Computed values

Calculations on the gas-phase reaction RuO4 → RuO2 + O2 with r²SCAN+rVV10//PBE0-D3(BJ) (remark: not checked against measurements) yield a ΔH_rxn at 298 K of 405.6 kJ mol⁻¹.
Calculations on a full inhibitor layer of acetic acid (bound by AcOH + OH* → C2H3O2* + H2O) on amorphous SiO₂ surface with an OH density of 4.1 nm⁻² (1.45 nm² slab cell, inhibitor loading 3.4 molecules/nm²) with r²SCAN+rVV10 (remark: one patch of a glass that a learned potential made; the slab has a lower form) yield an absolute energy of the slab's highest occupied level (vs. vacuum) of -6.75 eV and a slab CBM position on the absolute (vacuum) energy scale of -1.45 eV.
With transition-state theory on RPBE with rev-vdW-DF2's prefactor, we obtain for a single Ni adatom on bare Ti-terminated TiN(111) (remark: the same calculation in r2SCAN+rVV10 missed its lab check on barriers; the program warned about an electronic state; the slab's magnetism may be an artefact; only a scale, as the barrier is under 3 kT) a Γ_hop per path in the easiest direction at 250 °C of 1e+11 s⁻¹ and a Γ_hop per path in the easiest direction at 400 °C of 2e+11 s⁻¹.
With r²SCAN-D4/SMD//B3LYP-D4, we obtain for the aqueous reaction CH3C(O)OOH + Si(GeH3)2(SiH3)(SiH2OH) → CH3COOH + Si(GeH3)2(SiH3)(OSiH2OH) (undissociated molecules at 1 mol/L in pure water, no explicit solvent) (remark: checked against only a few measurements) a change in Gibbs energy on reaction at 25 °C of -482.8 kJ mol⁻¹.
With transition-state theory on optB88-vdW//r²SCAN+rVV10, we obtain for the reaction Mo(CO)5* + H2 → Mo(CO)5(H2) (which leaves the surface) on β-Si3N4(0001) with 6.0 OH and 6.0 NH per nm², carrying the product of Mo(CO)6 → Mo(CO)5* + CO (1.50 nm² slab cell, gas phase at 10 Pa) (remark: not checked against measurements; the saddle may be that of another motion; the slab has a lower form) an Arrhenius activation energy for reaction from the adsorbed state (250 °C) of 0.66 eV, a log10(k/s⁻¹) from the adsorbed state at 250 °C of 6.4, a decadic logarithm of the reverse reaction rate constant, k in s⁻¹, at 250 °C of 8.9 and a log10 of the reactive sticking coefficient at 250 °C of -6.5.
Calculations on an isolated pair of neutral Nb and I atoms (lowest electronic state found, classical scattering by the repulsive part of the potential, by centre-of-mass energy) with scalar-relativistic LDA (remark: not checked against measurements) yield a momentum transfer cross-section σmt at a collision energy of 100 eV of 5.62 Å², a momentum transfer cross-section σmt at a collision energy of 300 eV of 3.52 Å², a momentum transfer cross-section σmt at a collision energy of 1000 eV of 1.91 Å² and a momentum transfer cross-section σmt at a collision energy of 3000 eV of 1.03 Å².
Calculations on a Cl atom (bonded to Hf, and to 2 Ru of the surface; one of 2 alike) of intact adsorbed HfCp2Cl2 on bare Ru(0001) (coverage 0.99 per nm²) with RPBE ΔSCF on r²SCAN+rVV10 geometries (remark: not checked against measurements; at best metastable, as a reacted form is lower) yield a core-level Cl 2p3/2 binding-energy shift (relative to Cl bonded to Hf in gaseous HfCp2Cl2, after adding the adsorbate-free surface's work function) of -0.02 eV.
With r²SCAN+rVV10, we obtain for a C atom (bonded to O and 2 C, and to Mo of the surface) of intact adsorbed hexafluoroacetylacetone (enol) on Mo(110), with half a layer of O in threefold hollows (2×1) (coverage 0.89 per nm²) (remark: at best metastable, as a reacted form is lower) a d(C–O) of 1.46 Å, a shortest C–C bond length of 1.48 Å, a max. C-C bond distance of 1.52 Å, a length of the C-Mo bond to the substrate of 2.38 Å and a height relative to the topmost heavy atom of the surface before adsorption of 1.2 Å.